The recoil ejection of Cl from the surface of reconstructed bare monoclinic HfO2(001) with O then replaced by 2 Cl at 0.9 per nm² (kick along the outward normal to the Cl atom, which has 1 Cl-Hf bond to the surface and is outermost, 1.06 nm² cell at 0 K, one trajectory after a recoil of 6.837 eV) was studied in r²SCAN molecular dynamics (remark: the fragment may still share charge with the slab where its flight was stopped), where its magnetic moment within the Cl's atomic spheres (at 8.82 fs) equals 0.00 μB, its magnetic moment within the Cl's atomic spheres (at 18.62 fs) equals 0.00 μB, its magnetic moment within the Cl's atomic spheres (at 27.73 fs) equals 0.00 μB, its magnetic moment within the Cl's atomic spheres (at 39.95 fs) equals 0.00 μB, its magnetic moment within the Cl's atomic spheres (at 53.72 fs) equals 0.00 μB and its magnetic moment within the Cl's atomic spheres (at 69.08 fs) equals 0.00 μB.